First-principles data

Crystal, Space group, System, Theory, Remark, Result
Rh6ScC2Te2, #6, -, rSCAN, -, density of states N(E) averaged over approximately EF ± 0.4 eV 0.548 states/eV per atom
Ti3WO8, #10, +0.75% shear strain between [010] and [001], GGA-PBEsol, doubtful, density of states N(E) averaged over approximately EF ± 0.4 eV 0.401 states/eV per atom
NbTi3O8, Pmm2, +1.2% biaxial strain in the (010) plane, r²SCAN, doubtful, density of states N(E) averaged over approximately EF ± 0.4 eV 0.318 states/eV per atom
Ge8Si7C, #8, at 6 GPa, GGA-PBE, -, density of states N(E) averaged over approximately EF ± 0.4 eV 0.077 states/eV per atom
Ta3C2Si, #194, -, r²SCAN, -, density of states N(E) averaged over approximately EF ± 0.4 eV 0.436 states/eV per atom
Zr2VN3, C2/m, -, GGA-PBEsol, -, density of states N(E) averaged over approximately EF ± 0.4 eV 0.467 states/eV per atom; maximum local spin moment 1.297 μ_B
Mo10Ge3Si3, #42, -2.4% uniaxial strain along [100], SCAN, -, density of states N(E) averaged over approximately EF ± 0.4 eV 0.558 states/eV per atom
VPtS2Se2, P3m1, -, GGA-PBE, -, density of states N(E) averaged over approximately EF ± 0.4 eV 0.449 states/eV per atom; spin polarization P close to the Fermi level 65.82 %; maximum local spin moment 1.207 μ_B
AgInO, #15, -, GGA-PBEsol, -, density of states N(E) averaged over approximately EF ± 0.4 eV 0.256 states/eV per atom; G_VRH 8.59 GPa; modulus of elasticity (Hill average) 24.52 GPa; Poisson's ratio (Hill) 0.428; polycrystalline longitudinal sound velocity 3.154 km/s; transverse sound velocity vt of the polycrystalline aggregate 1.121 km/s
Zn3Cd3S5Se, #25, at 12 GPa, GGA-PBE, doubtful, density of states N(E) averaged over approximately EF ± 0.4 eV 0.101 states/eV per atom
Al2In4N5P, #156, on the lattice of Ga4Al2N5P, r²SCAN, -, density of states N(E) averaged over approximately EF ± 0.4 eV 0.032 states/eV per atom
TaCa2O4, #64, -, LDA, -, density of states N(E) averaged over approximately EF ± 0.4 eV 0.334 states/eV per atom
Ni4ZrAs2, #136, +2% biaxial strain in the (001) plane, PW91+SOC, -, density of states N(E) averaged over approximately EF ± 0.4 eV 0.754 states/eV per atom
Pt3SnSe8, #12, -1% biaxial strain in the (100) plane, GFN1-xTB (tight binding), -, density of states N(E) averaged over approximately EF ± 0.4 eV 0.283 states/eV per atom
CoVSi, #62, -3% biaxial strain in the (100) plane, RPBE, -, density of states N(E) averaged over approximately EF ± 0.4 eV 0.693 states/eV per atom
Ag2AuSn, P3m1, at 8 GPa, optB88-vdW, -, density of states N(E) averaged over approximately EF ± 0.4 eV 0.299 states/eV per atom
TaNbW2Se8, Pmm2, +0.8% biaxial strain in the (010) plane, rev-vdW-DF2, -, density of states N(E) averaged over approximately EF ± 0.4 eV 0.378 states/eV per atom; E_strain 1.627 meV/atom; mean in-plane stress σ∥ (positive = tensile) 1.635 GPa
GaTlMg10, #5, -, revTPSS, -, density of states N(E) averaged over approximately EF ± 0.4 eV 0.383 states/eV per atom
TiVSi, R3m, at 12 GPa, r²SCAN, -, density of states N(E) averaged over approximately EF ± 0.4 eV 0.779 states/eV per atom
"linnaeite (cobalt(II,III) sulfide)", -, -0.75% biaxial strain in the (110) plane, GGA-PBEsol, -, density of states N(E) averaged over approximately EF ± 0.4 eV 0.660 states/eV per atom
Mn2CuAgAs2, #6, -1.5% uniaxial strain along [100], GGA-PBE, -, "density of states N(E) averaged over approximately EF ± 0.4 eV 0.468 states/eV per atom; maximum local spin moment 3.379 μ_B; E_strain 0.926 meV/atom; σ (uniaxial, tension positive) -0.971 GPa"
Ru6LuYC4, #191, -, GGA-PBEsol, -, density of states N(E) averaged over approximately EF ± 0.4 eV 0.452 states/eV per atom
Al4In2N3Sb3, #156, at 4 GPa, LAK, -, density of states N(E) averaged over approximately EF ± 0.4 eV 0.241 states/eV per atom
NbSi3C4, #156, -, r²SCAN, "doubtful: the average over energy may be far from the value at the Fermi level itself, and can even change the other way", density of states N(E) averaged over approximately EF ± 0.4 eV 0.170 states/eV per atom